- LiNa$_3$F$_4$ (space group No. 221): PET-OMAD-S (machine-learned potential) (remark: doubtful: the cell and its end members may not have kept one structure) E$_{mix}$ (ref. LiF and NaF, both Fm$\bar{3}$m) 53.05 meV atom⁻¹
- NaLi2F3 (space group Immm): PBE+D3(BJ) (remark: doubtful: the cell and its end members may not have kept one structure) E$_{mix}$ (ref. LiF and NaF, both Fm$\bar{3}$m) 44.75 meV atom⁻¹